Calculated properties

r2SCAN+rVV10 shifted to the HSE06 gap gives tetragonal FrRb$_{3}$S$_{2}$ (P-4m2, tetragonal) a calculated absorption onset energy minus bandgap of 0.66 eV, a lowest photon energy with direct absorption coefficient α$_{dir}$ ≥ 10 μm⁻¹ of 3.79 eV, a direct absorption coefficient at 589 nm of 0.00 per μm and an ideal solar cell efficiency for a 0.5 μm thick absorber with direct absorption only of 2.2 %. r2SCAN shifted to the HSE06 gap predicts that monoclinic Tl$_{2}$PbPu$_{3}$O$_{12}$ (C2, monoclinic) has a calculated absorption onset energy minus bandgap of 0.01 eV, a lowest photon energy with direct absorption coefficient α$_{dir}$ ≥ 10 μm⁻¹ of 2.51 eV, a direct absorption coefficient at 589 nm of 0.00 per μm and an ideal solar cell efficiency for a 0.5 μm thick absorber with direct absorption only of 12.4 %.